amorphous HfO2 with 6.7 OH/nm², tris(cyclopentadienyl)lanthanum adsorbed on a full inhibitor layer of (dimethylamino)trimethylsilane (bound by SiMe3(NMe2) + H* → SiC3H9* + C2H7N; 2.5 per nm²), less one molecule per cell,, lateral cell area: 1.19 nm² by transition-state theory on r2SCAN+rVV10 (remark: not checked against measurements; one patch of a glass that a learned potential made; with estimated vibrations) → Arrhenius parameter E_a of molecular desorption at 250 °C 1.26 eV, log₁₀ of the Arrhenius prefactor for desorption of the intact molecule, in s⁻¹, at 250 °C 19.4, log10 of the molecular desorption rate constant in s⁻¹ at 150 °C 4.4, log10 of the molecular desorption rate constant in s⁻¹ at 250 °C 7.3, log10 of the molecular desorption rate constant in s⁻¹ at 350 °C 9.2
amorphous SiO2 with 4.1 OH per nm², reaction Mo(CO)6 → Mo(CO)5* + CO at a full inhibitor layer of octylphosphonic acid (bound by OctPO3H2 + OH* → PC8H18O3* + H2O; 4.1 per nm²), 1.45 nm² cell by ωB97M-V//r2SCAN+rVV10 (remark: not checked against measurements; from a constrained structure, not a true saddle; one patch of a glass that a learned potential made; the slab has a lower form) → transition-state energy relative to the separated reactants 5.40 eV, energy barrier with respect to the adsorbed state 5.96 eV, ΔE_TS = E_TS(with inhibitor) − E_TS(without inhibitor), best site on each surface 5.18 eV
bare Ta(110), reaction Ru(EtCp)2 → C14H17Ru* + H* (by C-H scission; Ru(EtCp)2 = bis(ethylcyclopentadienyl)ruthenium), 1.23 nm² cell, gas at 10 Pa by transition-state theory on r2SCAN+rVV10 (remark: this method missed its lab check on sticking probabilities; with estimated vibrations) → log10(k_−1/s⁻¹) for the reverse step at 250 °C 2.3, log10 of the reactive sticking probability at 250 °C 0.0
TiN(111) ending in a complete oxygen layer at the would-be nitrogen sites, with every third O atom bonded to H, dicarbonyl(cyclopentadienyl)cobalt adsorbed, lateral cell area: 0.93 nm² by r2SCAN+rVV10 → supercell dipole moment change due to adsorption, positive when the positive end points to the vacuum 0.26 e Å, adsorbate-induced work function shift -0.52 eV, ΔZPE for adsorption 0.03 eV, harmonic adsorption entropy at 250 °C and 1 bar -185 J/(mol K)
clean (0001) surface of ruthenium, reaction Ru(tmm)(CO)3 → Ru(tmm)(CO)2* + CO* (Ru(tmm)(CO)3 = tricarbonyl(trimethylenemethane)ruthenium) at a full inhibitor layer of acetone (bound by acetone → C3H5O* + ½ H2; 4.4 per nm²), less one molecule per cell,, 1.57 nm² supercell, gas pressure 10 Pa by transition-state theory on optB88-vdW//r2SCAN+rVV10 (remark: not checked against measurements; a lower path may exist; from a constrained structure, not a true saddle; the inhibitors move aside, over an unknown barrier; the rate leaves out the wait in a deeper state, so may be far too fast; the top may be a constrained point on the way into the layer; with estimated vibrations) → lg(k/s⁻¹) for the reaction starting from the adsorbed state, 250 °C 5.8
clean ruthenium (0001) versus OH-terminated amorphous InGaZnO4 (6.9 OH/nm²), initial uptake of tricarbonyl(2,3-dimethylbutadiene)ruthenium with no inhibitor, under 10 Pa of precursor by transition-state theory on r2SCAN+rVV10 (no better than guessing on published processes) (remark: this method missed its lab check on sticking probabilities; first steps on ideal surfaces, not a film's selectivity; one patch of a glass that a learned potential made; the limits are for a further step that takes 1 s or no time; the slab has a lower form; this approach missed its lab check on selectivity; uptake on Ru(0001) may be too high) → log10 uptake-rate ratio, Ru(0001) over InGaZnO4, at 150 °C (lower bound) 7.6, log10 uptake-rate ratio, Ru(0001) over InGaZnO4, at 250 °C (lower bound) 7.4, log10 uptake-rate ratio, Ru(0001) over InGaZnO4, at 350 °C (lower bound) 7.2, upper limit of log10(R_Ru(0001)/R_InGaZnO4) for uptake at 150 °C 12.4, upper limit of log10(R_Ru(0001)/R_InGaZnO4) for uptake at 250 °C 11.6, upper limit of log10(R_Ru(0001)/R_InGaZnO4) for uptake at 350 °C 10.6
clean (111) surface of copper, reaction Ru(tmm)(CO)3 → Ru(CO)3* + tmm* (Ru(tmm)(CO)3 = tricarbonyl(trimethylenemethane)ruthenium), lateral cell area: 0.88 nm² by RPBE//r2SCAN+rVV10 (remark: r2SCAN+rVV10 missed its lab check on barriers; crowded by its periodic images; the saddle covers only part of the step; the saddle may be that of another motion) → transition-state energy relative to the separated reactants 1.90 eV, largest barrier from a minimum on the path itself 0.48 eV
clean (110) surface of molybdenum, reaction MoF6 → MoF4* + F* + F* at a full inhibitor layer of butanethiol (bound by BuSH → C4H9S* + ½ H2; 5.9 per nm²), less one molecule per cell,, 1.54 nm² supercell, gas pressure 10 Pa by transition-state theory on rev-vdW-DF2//r2SCAN+rVV10 (remark: not checked against measurements; from a constrained structure, not a true saddle; the inhibitors move aside, over an unknown barrier; with estimated vibrations) → log10 of the site-normalised net rate (s⁻¹) at 250 °C, parallel reactions not considered 4.2, log10 of the site-normalised net rate (s⁻¹) at 400 °C, parallel reactions not considered 4.1, log10 of the site-normalised net rate (s⁻¹) at 550 °C, parallel reactions not considered 4.1
fluorine-functionalized amorphous Al2O3 at a coverage of 7.2 F/nm², bis(ethylcyclopentadienyl)ruthenium adsorbed, lateral cell area: 1.11 nm² by r2SCAN+rVV10 (remark: one patch of a glass that a learned potential made; the slab has a lower form) → closest C···Al contact, C of the molecule to Al of the surface 2.38 Å, q_Bader of the adsorbed molecule 0.06 e
bare cubic TaN(100), distorted, reaction MoO2Cl2 → MoO2Cl* + Cl* at a full inhibitor layer of pyridine (bound by pyridine → C5H4N* + ½ H2; 5.2 per nm²), 1.54 nm² cell, gas at 10 Pa by transition-state theory on rev-vdW-DF2//r2SCAN+rVV10 (remark: not checked against measurements; the adsorbed precursor is ionized, so this holds only at about one per cell; the ideal slab's distortion is peculiar to this cell; the product can fall back, so it assumes a further step that takes 1 s; the reference layer relaxed to a lower form; with estimated vibrations) → log10 of the site-normalised net rate (s⁻¹) at 250 °C, parallel reactions not considered -22.4, log10 of the site-normalised net rate (s⁻¹) at 400 °C, parallel reactions not considered -20.0, log10 of the site-normalised net rate (s⁻¹) at 550 °C, parallel reactions not considered -19.1
clean (110) surface of tungsten, reaction SiH2(NEt2)2 → SiH2(NEt2)* + NEt2* (SiH2(NEt2)2 = bis(diethylamino)silane) at a full inhibitor layer of butanethiol (bound by BuSH → C4H9S* + ½ H2; 6.1 per nm²), less one molecule per cell,, lateral cell area: 1.48 nm² by optB88-vdW//r2SCAN+rVV10 (remark: not checked against measurements; the inhibitors move aside, over an unknown barrier; the reference layer relaxed to a lower form; the top may be a constrained point on the way into the layer) → transition-state energy relative to the separated reactants 2.64 eV, ΔE_TS = E_TS(with inhibitor) − E_TS(without inhibitor), best site on each surface 5.66 eV
4H-SiC(0001), with one H on each top Si atom, reaction Si-H* + MoF6 → Si-F* + MoHF5, 0.98 nm² cell by r2SCAN+rVV10 (remark: on the hexagonally stacked one of this polytype's two terraces) → d(Si–F) of the new bond in the product 1.60 Å
clean (111) face of CoSi2 exposing a Si-Co-Si triple layer, reaction Mo(CO)6 → Mo(CO)5* + CO*, lateral cell area: 1.10 nm² by optB88-vdW//r2SCAN+rVV10 (remark: not checked against measurements; other bonds change too) → reaction energy to the adsorbed products relative to the separated reactants (annealed surface) -1.04 eV
clean NiAl(110) surface, reaction Ru(tmm)(CO)3 → Ru(CO)3* + tmm* (Ru(tmm)(CO)3 = tricarbonyl(trimethylenemethane)ruthenium), lateral cell area: 0.92 nm² by RPBE//r2SCAN+rVV10 (remark: r2SCAN+rVV10 missed its lab check on barriers; a higher saddle may lie on the way; the saddle covers only part of the step; the saddle may be that of another motion) → transition-state energy relative to the separated reactants 1.07 eV
NiSi(010) without adsorbates, in the Pnma convention that takes b as the shortest axis, reaction HfCp(NMe2)3 → Hf(C5H5)(NMe2)2* + NMe2* (with further changes of bonds; HfCp(NMe2)3 = (cyclopentadienyl)tris(dimethylamido)hafnium), 1.13 nm² supercell, gas pressure 10 Pa by transition-state theory on rev-vdW-DF2//r2SCAN+rVV10 (remark: this method missed its lab check on sticking probabilities; crowded by its periodic images; the slab has a lower form) → lg(k/s⁻¹) for the reaction starting from the adsorbed state, 250 °C 9.7
amorphous WO3 with 4.1 × 10¹⁴ OH/cm² (model of W native oxide), reaction O-[C6H11]* + MoO2Cl2 → O-MoOCl2(O[C6H11])* at a full inhibitor layer of 3-hexyne (bound by hexyne + H* → C6H11*; 2.7 per nm²), less one molecule per cell,, lateral cell area: 1.46 nm² by HSE06-D3(BJ)//r2SCAN+rVV10 (remark: not checked against measurements; one patch of a glass that a learned potential made) → transition-state energy relative to the separated reactants 1.88 eV, energy barrier with respect to the adsorbed state 2.64 eV, reaction energy before product desorption, relative to the separated reactants -0.05 eV
hydroxylated wurtzite ZnO(0001) (5.6 bridging OH/nm²), reaction O-H* + Ru(dmbd)(CO)3 → O-Ru(CO)3(dmbd·H)* (Ru(dmbd)(CO)3 = tricarbonyl(2,3-dimethylbutadiene)ruthenium), lateral cell area: 1.08 nm² by r2SCAN+rVV10 (remark: this method missed its lab check on barriers; a lower path may exist; the polar slab has an unscreened field) → transition-state energy relative to the separated reactants 0.83 eV
disordered RuO2 layer on Ru(0001), with 3.8 OH per nm² (a model of ruthenium's native oxide), reaction C3H9OSi* + H2 → C3H10OSi + H* at a full inhibitor layer of (dimethylamino)trimethylsilane (bound by SiMe3(NMe2) + H* → SiC3H9* + C2H7N; 2.5 per nm²), 1.57 nm² cell by optB88-vdW//r2SCAN+rVV10 (remark: r2SCAN+rVV10 missed its lab check on layers' densities and losses; an unconfirmed saddle; its electronic state is in doubt; one patch of a glass that a learned potential made; the saddle covers only part of the step; the top comes before the co-reactant splits) → transition-state energy relative to the separated reactants 0.24 eV, largest barrier from a minimum on the path itself 0.12 eV
disordered RuO2 layer on Ru(0001) with 3.8 OH per nm² (a model of ruthenium's native oxide) versus amorphous SiO2 with 4.1 OH per nm², initial uptake of (cyclopentadienyl)trimethoxohafnium with no inhibitor, under 10 Pa of precursor by transition-state theory on optB88-vdW//r2SCAN+rVV10 (no better than guessing on published processes) (remark: r2SCAN+rVV10 missed its lab check on sticking probabilities; first steps on ideal surfaces, not a film's selectivity; one patch of a glass that a learned potential made; the slab has a lower form; this approach missed its lab check on selectivity; uptake on oxidised Ru may be too high) → log10 of the uptake rate ratio, surface-oxidized Ru versus SiO2, 150 °C 0.0, log10 of the uptake rate ratio, surface-oxidized Ru versus SiO2, 250 °C 0.0, log10 of the uptake rate ratio, surface-oxidized Ru versus SiO2, 350 °C 0.1
bare C54-TiSi2(001), reaction MoCl5 → MoCl4* + Cl* at a full inhibitor layer of ethanol (bound by EtOH → C2H5O* + H*; 5.1 per nm²), less one molecule per cell,, 1.57 nm² cell by r2SCAN+rVV10 (remark: not checked against measurements; the inhibitors move aside, over an unknown barrier; the slab has a lower form) → reaction energy before product desorption, relative to the separated reactants -3.01 eV
clean (111) surface of rhodium, reaction Ru(tmm)(CO)3 → C7H5O3Ru* + H* (by C-H scission; Ru(tmm)(CO)3 = tricarbonyl(trimethylenemethane)ruthenium) at a full inhibitor layer of (dimethylamino)trimethylsilane (bound by SiMe3(NMe2) → SiC5H14N* + ½ H2; 2.0 per nm²), less one molecule per cell,, lateral cell area: 0.99 nm² by r2SCAN+rVV10 (remark: r2SCAN+rVV10's magnetism here may be an artefact) → TS bond length of the reacting C–H pair 1.54 Å, TS bond length of the reacting H–Rh pair 1.60 Å, TS bond length of the reacting C–Rh pair 2.02 Å
amorphous MoO3, OH coverage 4.1 nm⁻² (native MoOx model), reaction O-H* + Hf(MeCp)2Me2 → O-Hf(MeCp)Me2* + MeCpH (Hf(MeCp)2Me2 = dimethylbis(methylcyclopentadienyl)hafnium), 1.46 nm² supercell, gas pressure 10 Pa by transition-state theory on HSE06-D3(BJ)//r2SCAN+rVV10 (remark: r2SCAN+rVV10 missed its lab check on sticking probabilities; an upper limit; from a constrained structure, not a true saddle; one patch of a glass that a learned potential made; with estimated vibrations) → lg(k/s⁻¹) for the reaction starting from the adsorbed state, 250 °C -0.3
Si0.5Ge0.5(100)-(2×1) with the dangling bond of each dimer atom saturated by one H, reaction Ge-H* + PH2(tBu) → Ge-PH2* + isobutane (PH2(tBu) = (tert-butyl)phosphine), 1.22 nm² supercell, gas pressure 10 Pa by transition-state theory on r2SCAN+rVV10 (remark: this method missed its lab check on sticking probabilities; a lower path may exist; a structure isn't fully relaxed; one random arrangement of the alloy; with estimated vibrations) → log10 of the first-order pre-exponential factor for reaction of the adsorbed species in s⁻¹ at 250 °C 12.0, lg(k/s⁻¹) for the reaction starting from the adsorbed state, 250 °C -15.4
Si(100)-(2×1) with one Si–OH and one Si–H per dimer and all Si–OH sites along the same edge of the row, reaction Si-H* + MoCl5 → Si-Cl* + MoHCl4 at a full inhibitor layer of (dimethylamino)trimethylsilane (bound by SiMe3(NMe2) + H* → SiC3H9* + C2H7N; 3.4 per nm²), less one molecule per cell,, 1.18 nm² supercell, gas pressure 10 Pa by transition-state theory on rev-vdW-DF2//r2SCAN+rVV10 (remark: not checked against measurements; an electron may have moved between the precursor and the surface; an unconfirmed saddle; with estimated vibrations) → log10 of the site-normalised net rate (s⁻¹) at 250 °C, parallel reactions not considered -5.1, log10 of the site-normalised net rate (s⁻¹) at 400 °C, parallel reactions not considered -4.1, log10 of the site-normalised net rate (s⁻¹) at 550 °C, parallel reactions not considered -3.3